DFT results

With HSE06 + spin-orbit coupling, we obtain for stannite Cu₂GeTe₄Zn a m_h* in the heaviest direction of 0.39 m_0, a hole DOS mass m_dh of 0.46 m_0 and a N_V (300 K) of 7.7e+18 cm⁻³.